{"compound": "diamond cubic Si", "space_group": "Fd-3m", "system": "Tc on Si's site, charge 0, spin 1/2, about D2d symmetry, nucleus: Si with 3 Si at 2.36 Å and 1 Tc at 2.37 Å, 2.37 Å from the atom with the most spin, mean of 4 alike", "method": "r2SCAN on HSE06 geometries", "remark": "the isotropic part lacks core polarization", "isotropic part of the ²⁹Si hyperfine tensor [MHz]": 33.7, "²⁹Si dipolar hyperfine coupling T (A∥ = a_iso + 2T) [MHz]": 1.33}